Calculated properties

Compound & Symmetry & Functional & Calculated excess of a free layer's least direct gap over its band gap [eV] & Depth of a free layer's highest filled level below the vacuum's [eV] & Step in the vacuum level across a free layer [eV] & Calculated excess of a free layer's band gap over the crystal's [eV] & Net moment of a free layer [μB per nm²] \\
\hline
AcCl$_{2}$F & P6$_{3}$/mmc & optB86b-vdW & 0.11 & 8.29 & 0.00 & 0.53 & 0 \\
KCsO & R-3m & rev-vdW-DF2 & 0.34 & 2.05 & 0.00 & -0.53 & 0 \\
Na(HF)$_{2}$F·H$_{2}$O & Cc & r2SCAN+rVV10 & 0.02 & 8.30 & 0.00 & 0.54 & 0 \\
β-As$_{2}$Te$_{3}$ & R-3m & r2SCAN+D4 & 0.08 & 4.98 & 0.00 & 0.39 & 0 \\